{"compound": "rhombohedral PtPd2Ni4", "space_group": "R3m", "system": "AFM, alternating (11-20) planes", "method": "GGA-PBEsol", "ρ_calc [g/cc]": 12.23, "mean distance to the closest neighbouring atom [Å]": 2.535}
{"compound": "rhombohedral TaTe2", "space_group": "R-3m", "method": "rVV10", "density of states N(E) averaged over approximately EF ± 0.2 eV [states/eV per atom]": 0.659, "G_VRH [GPa]": 20.76, "VRH-averaged elastic modulus E [GPa]": 52.08, "C11 [GPa]": 90.63, "C12 [GPa]": 19.85, "C13 [GPa]": 16.32}
{"compound": "Cs2KGaF6", "space_group": "Fm-3m", "method": "HSE06 hybrid DFT", "unit cell dimension a [Å]": 9.065, "ρ_calc [g/cc]": 4.356, "mean distance to the closest neighbouring atom [Å]": 2.248, "shortest bond length from Ga to its first coordination sphere [Å]": 1.916, "longest Ga bond length in the first coordination shell [Å]": 1.916}
{"compound": "rhombohedral Mg3Al2O6", "space_group": "R3m", "method": "GGA-PBEsol", "Debye temperature (elastic) [K]": 629.0}